* Ba₆N₆OOs₂ (R3̄, rhombohedral), neutral H in an interstitial position (Hᵢ), 30-atom cell: r2SCAN density of states within about 0.4 eV of the Fermi level 0.303 states/eV per atom, spin polarisation near the Fermi level 70.38 %, net spin moment of the cell 5 μB, largest spin moment on one atom 0.467 μB
* ordered SrMg₀.₅Zn₀.₅ (R3m, rhombohedral), (112̄0) surface plane, 9.5 Å film: LDA calculated band gap 0.0 eV
* Ta3Nb2Au (P4/mmm), neutral Ta vacancy (next to 4 Au, 4 Nb and 6 Ta), 24-atom cell, from the pure elements: PBEsol formation energy 2.1 eV
* CoPt₅ (Cmmm, orthorhombic), (010) surface plane, 17.4 Å film: HSE06 (remark: doubtful: it includes the strain energy of another functional's geometry) surface energy 1.9 J/m²
* Al₂GaInN₄ (Amm2, orthorhombic), O substitutional on N (O(N)) (next to 2 Al and 2 Ga), 1 in 32: r2SCAN substitution energy -1.0 eV
* Ni2AuAgSn4 (C2/m), (010) surface, 6.1 Å film: LDA (remark: doubtful: it includes the strain energy of another functional's geometry) surface energy 1.3 J/m²
* Co₃Cu₂Ru (Amm2, orthorhombic), neutral vacancy on the Cu sublattice (V(Cu)) (next to 6 Co and 6 Cu), 36-atom cell, from the pure elements: PBEsol formation energy 1.5 eV
* Fe₃Mn₂Pd (C2/m, monoclinic), (010) surface plane, 5.3 Å film: PBEsol (remark: doubtful) mean distance to the nearest neighbour 2.460 Å, distance between the film's outermost nuclei 3.825 Å, shortest distance between two atoms 2.412 Å
* CsF₅Pb₂ (I4/mmm, tetragonal), (100) surface plane, 7.1 Å film: PBEsol (remark: doubtful: the cell's symmetry or starting geometry may have kept it from a lower structure) ionization potential 4.8 eV
* Pd2Ni6N (Fm-3m), (111) surface, 8.4 Å film: r²SCAN+rVV10 work function 5.3 eV
* CdPSbSn (P1, triclinic), Pb substitutional on Sn (Pb(Sn)), 1 in 10: HSE06 substitution energy 0.6 eV
* aluminum vanadate (C2/m, monoclinic), (001) surface plane, 6.0 Å film: HSE06 electron affinity 4.2 eV
* Au4In3SnSb4 (Cm): r²SCAN+SOC density of states within about 0.4 eV of the Fermi level 0.368 states/eV per atom
* CuNiO2 (P63/mmc): mBEEF density of states within about 0.4 eV of the Fermi level 0.421 states/eV per atom, spin polarisation near the Fermi level 96.51 %, largest spin moment on one atom 1.107 μB
* Co10Ni3Pt3 (Imm2): PBEsol formation energy 0.0 eV per atom
* GeInS₃ (P3̄1m, trigonal), 2D sheet, 4 layers: LDA calculated smallest direct gap 1.556 eV
* Co₂NiRu (R3m, rhombohedral), (112̄0) surface plane, 6.3 Å film: HSE06 (remark: doubtful: the run may have ended in a false, metastable or unconverged electronic or spin state) work function 4.4 eV
* CuO₄Ru, (010)-oriented slab, about 9 Å thick ({100} on the underlying tetragonal axes): r2SCAN work function 6.5 eV
* BaGeSr (F4̄3m, cubic): HSE06 lattice constant a 7.886 Å, density 4.030 g/cm³, mean distance to the nearest neighbour 3.415 Å, mean distance from Ge to its 8 nearest neighbours 3.415 Å
* BeCdHgTe₃ (Cm, monoclinic), (010) surface plane, 8.7 Å film: PBEsol ionization potential 5.2 eV
* CrAu8Ag2 (P-1), (010) surface, 9.8 Å film: HSE06 (remark: not the ground state) spin polarisation near the Fermi level 11.24 %, largest spin moment on one atom 4.117 μB
* Ti4CuZn (P4/mmm), (110) surface, 10.3 Å film: PBEsol surface energy 2.1 J/m²
* AsGa₃P₂ (Pmn2₁, orthorhombic): LDA calculated widest gap near the Fermi level 1.081 eV, calculated gap between filled and empty levels 1.081 eV
* Ta3In, (110) film, about 7 Å thick: mBEEF density of states within about 0.2 eV of the Fermi level 0.933 states/eV per atom